DFT-r2SCAN run on a-InGaZnO (In:Ga:Zn = 1:3:6), O atom (bonded to 4 Zn; 3.12 Å from the defect) at two interstitial H from a split H2 (charge 0; as one H on metal and a hydroxyl; the metals nearest to either H are Zn at 1.7 Å, Zn at 1.8 Å, Ga at 2.3 Å, Zn at 2.5 Å and In at 2.7 Å) (remark: not checked against measurements; a learned potential made the glass; with the core hole its sign may differ) finished: initial-state chemical shift of the O 1s binding energy from its mean in the defect-free film = -0.26 eV, initial-state O 1s core-level binding energy shift relative to the same atom in the defect-free structure = 0.19 eV
DFT-r2SCAN run on a-InGaZnO (In:Ga:Zn = 4:1:1), O atom (bonded to 3 In and 1 Ga; 2.57 Å from the defect) at interstitial H (charge -1; as H on metal; nearest metals In at 1.9 Å, In at 2.0 Å, In at 2.7 Å, In at 2.9 Å and In at 3.5 Å) (remark: not checked against measurements; a learned potential made the glass; usually not the lowest form at this charge; without the cell's charged background, about 0.2 eV higher per unit of positive charge; with the core hole its sign may differ) finished: initial-state chemical shift of the O 1s binding energy from its mean in the defect-free film = 0.15 eV, initial-state O 1s core-level binding energy shift relative to the same atom in the defect-free structure = -0.09 eV
DFT-r2SCAN run on a-In-Zn-O (cation ratio In:Zn = 1:3), O atom (bonded to 4 Zn; 3.16 Å from the defect) at an O vacancy holding one H (charge -1; as H on metal; the missing O was bonded to 2 In and 1 Zn; nearest metals Zn at 1.9 Å, In at 2.1 Å, In at 2.2 Å, Zn at 2.6 Å and Zn at 2.9 Å) (remark: not checked against measurements; a learned potential made the glass; it may ionize in a larger cell; metals trap two of the electrons, and in HSE06 such forms are almost never as stable as charge +1; without the cell's charged background, about 0.2 eV higher per unit of positive charge; with the core hole its sign may differ) finished: initial-state chemical shift of the O 1s binding energy from its mean in the defect-free film = 0.30 eV, initial-state O 1s core-level binding energy shift relative to the same atom in the defect-free structure = 0.18 eV
DFT-r2SCAN run on a-In-Zn-O (cation ratio In:Zn = 1:1), O atom (bonded to 4 In; 2.89 Å from the defect) at an O vacancy (charge 0; the missing O was bonded to 4 In; nearest metals In at 1.4 Å, In at 2.0 Å, In at 2.4 Å, In at 2.5 Å and Zn at 3.3 Å) (remark: not checked against measurements; a learned potential made the glass; with the core hole its sign may differ) finished: initial-state chemical shift of the O 1s binding energy from its mean in the defect-free film = 0.37 eV, initial-state O 1s core-level binding energy shift relative to the same atom in the defect-free structure = 0.24 eV
DFT-r2SCAN run on a-InGaZnO (In:Ga:Zn = 1:1:2), O atom (bonded to 1 In, 1 Ga and 1 Zn; 3.06 Å from the defect) at interstitial H (charge -1; as H on metal; nearest metals Zn at 1.7 Å, In at 2.0 Å, In at 2.8 Å, Zn at 3.1 Å and Ga at 3.4 Å) (remark: not checked against measurements; a learned potential made the glass; usually not the lowest form at this charge; without the cell's charged background, about 0.2 eV higher per unit of positive charge; with the core hole its sign may differ) finished: initial-state chemical shift of the O 1s binding energy from its mean in the defect-free film = -0.72 eV, initial-state O 1s core-level binding energy shift relative to the same atom in the defect-free structure = -0.14 eV
DFT-r2SCAN run on a-In-Ga-O (cation ratio In:Ga = 3:1), O atom (bonded to 3 In and 1 Ga; 3.09 Å from the defect) at an O vacancy (charge 0; the missing O was bonded to 2 In and 1 Ga; nearest metals In at 1.6 Å, Ga at 1.6 Å, In at 2.3 Å, In at 3.2 Å and Ga at 3.5 Å) (remark: not checked against measurements; a learned potential made the glass; with the core hole its sign may differ) finished: initial-state chemical shift of the O 1s binding energy from its mean in the defect-free film = 0.37 eV, initial-state O 1s core-level binding energy shift relative to the same atom in the defect-free structure = -0.09 eV
DFT-r2SCAN run on amorphous Ga-Zn oxide (Ga:Zn = 1:1), O atom (bonded to 2 Ga and 1 Zn; 2.90 Å from the defect) at an O vacancy holding one H (charge +1; as H on metal; the missing O was bonded to 2 Ga and 1 Zn; nearest metals Ga at 1.8 Å, Zn at 2.1 Å, Ga at 2.8 Å, Zn at 2.9 Å and Ga at 3.2 Å) (remark: not checked against measurements; a learned potential made the glass; without the cell's charged background, about 0.2 eV higher per unit of positive charge; with the core hole its sign may differ) finished: initial-state chemical shift of the O 1s binding energy from its mean in the defect-free film = 0.10 eV, initial-state O 1s core-level binding energy shift relative to the same atom in the defect-free structure = 0.17 eV
DFT-r2SCAN run on amorphous In-Ga-Zn oxide (In:Ga:Zn = 2:3:1), O atom (bonded to 2 In and 1 Ga; 2.69 Å from the defect) at an O vacancy holding one H (charge +1; as H on metal; the missing O was bonded to 2 In and 2 Ga; nearest metals Ga at 1.9 Å, Ga at 2.4 Å, In at 2.4 Å, In at 2.8 Å and In at 3.4 Å) (remark: not checked against measurements; a learned potential made the glass; without the cell's charged background, about 0.2 eV higher per unit of positive charge; with the core hole its sign may differ) finished: initial-state chemical shift of the O 1s binding energy from its mean in the defect-free film = 0.10 eV, initial-state O 1s core-level binding energy shift relative to the same atom in the defect-free structure = 0.03 eV
DFT-r2SCAN run on a-InGaZnO (In:Ga:Zn = 5:1:6), O atom (bonded to 3 In and 1 Ga; 3.90 Å from the defect) at an O vacancy with one H 2.4 Å away (charge -1; as H on metal; the missing O was bonded to 1 In and 2 Zn; the metals nearest to the vacant site are Zn at 1.5 Å, Zn at 1.6 Å, In at 2.4 Å, Zn at 2.8 Å and Zn at 2.9 Å) (remark: not checked against measurements; a learned potential made the glass; it may ionize in a larger cell; metals trap two of the electrons, and in HSE06 such forms are almost never as stable as charge +1; without the cell's charged background, about 0.2 eV higher per unit of positive charge; with the core hole its sign may differ) finished: initial-state chemical shift of the O 1s binding energy from its mean in the defect-free film = 0.11 eV, initial-state O 1s core-level binding energy shift relative to the same atom in the defect-free structure = -0.07 eV
DFT-r2SCAN run on a-InGaZnO (In:Ga:Zn = 1:3:2), O atom (bonded to 2 Ga and 1 Zn; 3.56 Å from the defect) at an O vacancy holding one H (charge +1; as H on metal; the missing O was bonded to 3 Ga; nearest metals Ga at 1.8 Å, Ga at 1.8 Å, Ga at 3.3 Å, Ga at 3.4 Å and Ga at 3.4 Å) (remark: not checked against measurements; a learned potential made the glass; without the cell's charged background, about 0.2 eV higher per unit of positive charge; with the core hole its sign may differ) finished: initial-state chemical shift of the O 1s binding energy from its mean in the defect-free film = 0.08 eV, initial-state O 1s core-level binding energy shift relative to the same atom in the defect-free structure = -0.06 eV
DFT-r2SCAN run on a-InGaZnO (In:Ga:Zn = 2:1:2), O atom (bonded to 1 In, 1 Ga and 1 Zn; 3.96 Å from the defect) at interstitial H (charge +1; as a hydroxyl; nearest metals Zn at 2.4 Å, Zn at 2.5 Å, Zn at 2.5 Å, In at 2.6 Å and In at 3.0 Å) (remark: not checked against measurements; a learned potential made the glass; includes a lasting rearrangement of the glass; without the cell's charged background, about 0.2 eV higher per unit of positive charge; with the core hole its sign may differ) finished: initial-state chemical shift of the O 1s binding energy from its mean in the defect-free film = -0.47 eV, initial-state O 1s core-level binding energy shift relative to the same atom in the defect-free structure = -0.05 eV
DFT-r2SCAN run on amorphous In-Ga oxide (In:Ga = 2:1), O atom (bonded to 3 In; 3.15 Å from the defect) at an O vacancy (charge +2; the missing O was bonded to 3 In; nearest metals In at 2.2 Å, In at 2.3 Å, In at 2.5 Å, In at 3.4 Å and In at 3.4 Å) (remark: not checked against measurements; a learned potential made the glass; without the cell's charged background, about 0.2 eV higher per unit of positive charge; with the core hole its sign may differ) finished: initial-state chemical shift of the O 1s binding energy from its mean in the defect-free film = -0.54 eV, initial-state O 1s core-level binding energy shift relative to the same atom in the defect-free structure = 0.29 eV
DFT-r2SCAN run on amorphous Ga-Zn oxide (Ga:Zn = 1:5), O atom (bonded to 4 Zn; 3.01 Å from the defect) at interstitial H (charge -1; as H on metal; nearest metals Zn at 1.6 Å, Zn at 1.7 Å, Zn at 2.5 Å, Zn at 3.0 Å and Ga at 3.0 Å) (remark: not checked against measurements; a learned potential made the glass; usually not the lowest form at this charge; includes a lasting rearrangement of the glass; without the cell's charged background, about 0.2 eV higher per unit of positive charge; with the core hole its sign may differ) finished: initial-state chemical shift of the O 1s binding energy from its mean in the defect-free film = -0.04 eV, initial-state O 1s core-level binding energy shift relative to the same atom in the defect-free structure = -0.08 eV
DFT-r2SCAN run on amorphous In-Ga oxide (In:Ga = 1:5), O atom (bonded to 3 Ga; 2.92 Å from the defect) at an O vacancy holding one H (charge +1; as H on metal; the missing O was bonded to 1 In and 2 Ga; nearest metals Ga at 1.6 Å, In at 2.3 Å, Ga at 2.7 Å, Ga at 2.9 Å and Ga at 3.2 Å) (remark: not checked against measurements; a learned potential made the glass; includes a lasting rearrangement of the glass; without the cell's charged background, about 0.2 eV higher per unit of positive charge; with the core hole its sign may differ) finished: initial-state chemical shift of the O 1s binding energy from its mean in the defect-free film = 0.66 eV, initial-state O 1s core-level binding energy shift relative to the same atom in the defect-free structure = 0.61 eV
DFT-r2SCAN run on a-In-Zn-O (cation ratio In:Zn = 1:2), O atom (bonded to 2 In and 2 Zn; 3.94 Å from the defect) at interstitial H (charge -1; as a hydroxyl; nearest metals Zn at 2.4 Å, Zn at 2.5 Å, In at 2.9 Å, Zn at 3.0 Å and In at 3.1 Å) (remark: not checked against measurements; a learned potential made the glass; it may ionize in a larger cell; metals trap two of the electrons, and in HSE06 such forms are almost never as stable as charge +1; includes a lasting rearrangement of the glass; without the cell's charged background, about 0.2 eV higher per unit of positive charge; with the core hole its sign may differ) finished: initial-state chemical shift of the O 1s binding energy from its mean in the defect-free film = -0.26 eV, initial-state O 1s core-level binding energy shift relative to the same atom in the defect-free structure = 0.05 eV
DFT-r2SCAN run on a-In-Ga-O (cation ratio In:Ga = 1:2), O atom (bonded to 2 In and 1 Ga; 2.57 Å from the defect) at interstitial H (charge +1; as a hydroxyl; nearest metals Ga at 2.3 Å, Ga at 2.7 Å, In at 2.7 Å, Ga at 2.8 Å and Ga at 2.9 Å) (remark: not checked against measurements; a learned potential made the glass; includes a lasting rearrangement of the glass; without the cell's charged background, about 0.2 eV higher per unit of positive charge; with the core hole its sign may differ) finished: initial-state chemical shift of the O 1s binding energy from its mean in the defect-free film = 0.26 eV, initial-state O 1s core-level binding energy shift relative to the same atom in the defect-free structure = 0.03 eV
DFT-r2SCAN run on a-InGaZnO (In:Ga:Zn = 3:1:1), O atom (bonded to 1 In and 3 Zn; to 1 In and 2 Zn without the defect; 3.20 Å from the defect) at an O vacancy holding one H (charge -1; as H on metal; the missing O was bonded to 2 In and 2 Zn; nearest metals Zn at 1.7 Å, In at 2.2 Å, Zn at 2.3 Å, In at 2.6 Å and Zn at 3.7 Å) (remark: not checked against measurements; a learned potential made the glass; it may ionize in a larger cell; metals trap two of the electrons, and in HSE06 such forms are almost never as stable as charge +1; without the cell's charged background, about 0.2 eV higher per unit of positive charge; with the core hole its sign may differ) finished: initial-state chemical shift of the O 1s binding energy from its mean in the defect-free film = -0.16 eV, initial-state O 1s core-level binding energy shift relative to the same atom in the defect-free structure = 0.02 eV
DFT-r2SCAN run on a-InGaZnO (In:Ga:Zn = 10:1:1), O atom (bonded to 2 In and 1 Zn; 3.44 Å from the defect) at an O vacancy with one H 2.5 Å away (charge -1; as H on metal; the missing O was bonded to 3 In and 1 Ga; the metals nearest to the vacant site are Ga at 1.6 Å, In at 2.1 Å, In at 2.2 Å, In at 2.4 Å and In at 3.6 Å) (remark: not checked against measurements; a learned potential made the glass; the structure isn't a minimum in HSE06; metals trap two of the electrons, and in HSE06 such forms are almost never as stable as charge +1; without the cell's charged background, about 0.2 eV higher per unit of positive charge; with the core hole its sign may differ) finished: initial-state chemical shift of the O 1s binding energy from its mean in the defect-free film = -0.07 eV, initial-state O 1s core-level binding energy shift relative to the same atom in the defect-free structure = 0.06 eV
DFT-r2SCAN run on amorphous In-Ga-Zn oxide (In:Ga:Zn = 1:4:1), O atom (bonded to 2 In and 2 Ga; 3.69 Å from the defect) at interstitial H (charge -1; as a hydroxyl; nearest metals Ga at 2.2 Å, Ga at 2.7 Å, Ga at 2.7 Å, Ga at 2.8 Å and In at 3.0 Å) (remark: not checked against measurements; a learned potential made the glass; metals trap two of the electrons, and in HSE06 such forms are almost never as stable as charge +1; includes a lasting rearrangement of the glass; without the cell's charged background, about 0.2 eV higher per unit of positive charge; with the core hole its sign may differ) finished: initial-state chemical shift of the O 1s binding energy from its mean in the defect-free film = 0.74 eV, initial-state O 1s core-level binding energy shift relative to the same atom in the defect-free structure = 0.11 eV
DFT-r2SCAN run on amorphous Ga-Zn oxide (Ga:Zn = 5:1), O atom (bonded to 3 Ga; 2.66 Å from the defect) at an O vacancy (charge 0; the missing O was bonded to 3 Ga; nearest metals Ga at 1.5 Å, Ga at 1.5 Å, Ga at 2.4 Å, Ga at 2.9 Å and Ga at 3.3 Å) (remark: not checked against measurements; a learned potential made the glass; with the core hole its sign may differ) finished: initial-state chemical shift of the O 1s binding energy from its mean in the defect-free film = -0.27 eV, initial-state O 1s core-level binding energy shift relative to the same atom in the defect-free structure = -0.09 eV
DFT-r2SCAN run on amorphous In-Ga-Zn oxide (In:Ga:Zn = 3:2:1), O atom (bonded to 3 Ga; 3.34 Å from the defect) at an O vacancy holding two H (charge +2; as one H on metal and a hydroxyl; the missing O was bonded to 2 In and 1 Ga; nearest metals In at 2.0 Å, In at 2.1 Å, Ga at 2.8 Å, Ga at 3.0 Å and Ga at 3.4 Å) (remark: not checked against measurements; a learned potential made the glass; without the cell's charged background, about 0.2 eV higher per unit of positive charge; with the core hole its sign may differ) finished: initial-state chemical shift of the O 1s binding energy from its mean in the defect-free film = 0.06 eV, initial-state O 1s core-level binding energy shift relative to the same atom in the defect-free structure = -0.27 eV
DFT-r2SCAN run on a-In-Zn-O (cation ratio In:Zn = 5:1), O atom (bonded to 3 In and 1 Zn; 2.64 Å from the defect) at interstitial H (charge -1; as H on metal; nearest metals Zn at 1.7 Å, In at 2.0 Å, Zn at 2.5 Å, Zn at 3.2 Å and In at 3.3 Å) (remark: not checked against measurements; a learned potential made the glass; usually not the lowest form at this charge; without the cell's charged background, about 0.2 eV higher per unit of positive charge; with the core hole its sign may differ) finished: initial-state chemical shift of the O 1s binding energy from its mean in the defect-free film = -0.14 eV, initial-state O 1s core-level binding energy shift relative to the same atom in the defect-free structure = -0.15 eV
DFT-r2SCAN run on a-InGaZnO (In:Ga:Zn = 1:2:1), O atom (bonded to 2 Ga and 1 Zn; 3.07 Å from the defect) at an O vacancy (charge 0; the missing O was bonded to 1 In and 2 Ga; nearest metals Ga at 1.6 Å, In at 1.9 Å, Ga at 2.4 Å, Zn at 2.8 Å and In at 3.6 Å) (remark: not checked against measurements; a learned potential made the glass; with the core hole its sign may differ) finished: initial-state chemical shift of the O 1s binding energy from its mean in the defect-free film = -0.11 eV, initial-state O 1s core-level binding energy shift relative to the same atom in the defect-free structure = 0.03 eV
DFT-r2SCAN run on amorphous InGaZnO4, O atom (neighbours Ga at 1.85 Å (which has 3 O), Zn at 1.87 Å (4 O), In at 2.05 Å (5 O); 3.52 Å from the defect) at an O vacancy holding one H (charge -1; as H on metal; the missing O was bonded to 1 In, 2 Ga and 1 Zn; nearest metals Zn at 1.9 Å, Ga at 1.9 Å, In at 2.5 Å, Ga at 2.9 Å and Ga at 3.1 Å) (remark: not checked against measurements; a learned potential made the glass; it may ionize in a larger cell; metals trap two of the electrons, and in HSE06 such forms are almost never as stable as charge +1; includes a lasting rearrangement of the glass; without the cell's charged background, about 0.2 eV higher per unit of positive charge; with the core hole its sign may differ) finished: initial-state chemical shift of the O 1s binding energy from its mean in the defect-free film = -0.60 eV, initial-state O 1s core-level binding energy shift relative to the same atom in the defect-free structure = -0.43 eV